Simulation summary

Compound & Symmetry & Theory & Result & experiment \\
\hline
monoclinic Ra$_6$S$_5$ & C2/m & r2SCAN+rVV10 & DOS(E$_F$) (with SOC) 0.34 per eV per atom & - \\
hexagonal Mg$_3$IrSn$_3$ & P6$_3$/mmc & r²SCAN & DOS(E$_F$) (with SOC) 0.26 per eV per atom & - \\
rhombohedral Au$_4$Zn$_3$ & R-3m & r²SCAN & DOS(E$_F$) (with SOC) 0.28 per eV per atom & - \\
Ba3Bi2CdO9 & P-3m1 & r²SCAN & DOS(E$_F$) (with SOC) 0.08 per eV per atom & - \\
orthorhombic BaGa$_2$Sn$_4$ & Cmmm & r²SCAN & DOS(E$_F$) (with SOC) 0.44 per eV per atom & - \\
tetragonal Pd$_7$InTe$_2$ & I4/mmm & r²SCAN & DOS(E$_F$) (with SOC) 0.47 per eV per atom & - \\
tetragonal Sr$_2$MnPd$_3$Sb$_4$ & P-4m2 & r²SCAN & DOS(E$_F$) (with SOC) 0.32 per eV per atom & - \\
RhPt2 & I4/mmm & r²SCAN & DOS(E$_F$) (with SOC) 1.16 per eV per atom; E$_{coh}$ (SOC) 5.21 eV atom⁻¹ & - \\
orthorhombic Ti$_4$Ru$_3$Pt & Pmmm & r²SCAN & DOS(E$_F$) (with SOC) 0.81 per eV per atom; E$_{coh}$ (SOC) 6.07 eV atom⁻¹ & - \\
monoclinic Y$_4$GaTe$_2$Se & P2/m & r2SCAN+rVV10 & DOS(E$_F$) (with SOC) 0.35 per eV per atom & - \\
tetragonal Y$_2$MgRh$_4$Sn$_3$ & P-4m2 & r²SCAN & DOS(E$_F$) (with SOC) 0.56 per eV per atom & - \\
monoclinic Rb$_3$Y$_2$HfS$_6$ & C2/m & r2SCAN+rVV10 & DOS(E$_F$) (with SOC) 0.34 per eV per atom; E$_{coh}$ (SOC) 4.97 eV atom⁻¹ & - \\
Hg3SnH4 & P-1 & r²SCAN & DOS(E$_F$) (with SOC) 0.14 per eV per atom & - \\
monoclinic La$_4$CoAu & C2/c & r²SCAN & DOS(E$_F$) (with SOC) 0.97 per eV per atom & - \\
orthorhombic Ta$_2$NiTeSe$_4$ & Cmcm & r2SCAN+rVV10 & DOS(E$_F$) (with SOC) 0.22 per eV per atom & - \\
LaAuGe3 & Cmcm & r²SCAN & DOS(E$_F$) (with SOC) 0.37 per eV per atom & - \\
Hf2Ru5GaB2 & P4/mbm & r²SCAN & DOS(E$_F$) (with SOC) 0.59 per eV per atom & - \\
hexagonal SmRhSn & P-62m & r²SCAN & DOS(E$_F$) (with SOC) 0.79 per eV per atom & - \\
rhombohedral Pt (platinum) & R-3m & r²SCAN & DOS(E$_F$) (with SOC) 1.58 per eV per atom; E$_{coh}$ (SOC) 5.11 eV atom⁻¹ & Pt (fcc, Fm-3m): cohesive energy = 564 kJ/mol, or 5.85 eV per atom \\
tetragonal Zr$_4$TaFe$_5$ & P4/mmm & r²SCAN & DOS(E$_F$) (with SOC) 0.47 per eV per atom; E$_{coh}$ (SOC) 5.32 eV atom⁻¹ & - \\
cubic MnFeIrGa & F-43m & r²SCAN & DOS(E$_F$) (with SOC) 0.86 per eV per atom & - \\
monoclinic Hf$_2$TiRh$_4$As$_4$ & Pm & r²SCAN & DOS(E$_F$) (with SOC) 0.69 per eV per atom & - \\
hexagonal HfCoZn & P-62m & r²SCAN & DOS(E$_F$) (with SOC) 0.61 per eV per atom; E$_{coh}$ (SOC) 4.29 eV atom⁻¹ & - \\
La2Ir3Ga5 & Ibam & r²SCAN & DOS(E$_F$) (with SOC) 0.46 per eV per atom & - \\
cubic Dy$_4$Sb$_3$ & I-43d & r2SCAN+rVV10 & DOS(E$_F$) (with SOC) 0.93 per eV per atom & - \\
Ni2CuSb & Fm-3m & r²SCAN & DOS(E$_F$) (with SOC) 0.47 per eV per atom & - \\
CrRh2Ir & Ama2 & r²SCAN & DOS(E$_F$) (with SOC) 0.94 per eV per atom; E$_{coh}$ (SOC) 5.26 eV atom⁻¹ & - \\
cubic MgPtZn$_2$ & Fm-3m & r²SCAN & DOS(E$_F$) (with SOC) 0.27 per eV per atom; E$_{coh}$ (SOC) 2.93 eV atom⁻¹ & - \\
rhombohedral Ta$_2$V$_3$Mo & R-3m & r²SCAN & DOS(E$_F$) (with SOC) 0.38 per eV per atom & - \\
Ba2RhSn6 & P-3m1 & r²SCAN & DOS(E$_F$) (with SOC) 0.38 per eV per atom & - \\
tetragonal Nb$_2$PdSn & P4/mmm & r²SCAN & DOS(E$_F$) (with SOC) 0.84 per eV per atom & - \\
orthorhombic BaCaBi$_3$ & Pnna & r2SCAN+rVV10 & DOS(E$_F$) (with SOC) 0.27 per eV per atom & - \\